Computed values

When tetraisopropoxohafnium adsorbed on a full inhibitor layer of (dimethylamino)trimethylsilane (bound by SiMe3(NMe2) + H* → SiC3H9* + C2H7N; 2.8 per nm²), less one molecule per cell, on a-SiO2 slab with 4.1 surface OH per nm² (in-plane cell area 1.45 nm²) is calculated with transition-state theory on ωB97M-V//r2SCAN+rVV10 (remark: not checked against measurements; crowded by its periodic images; one patch of a glass that a learned potential made; the slab has a lower form; with estimated vibrations), the k_B T² d ln k_des/dT for molecular desorption at 250 °C is 0.90 eV, the lg(k_des/s⁻¹), molecular desorption, T = 150 °C is 9.1, the lg(k_des/s⁻¹), molecular desorption, T = 250 °C is 11.2 and the lg(k_des/s⁻¹), molecular desorption, T = 350 °C is 12.6.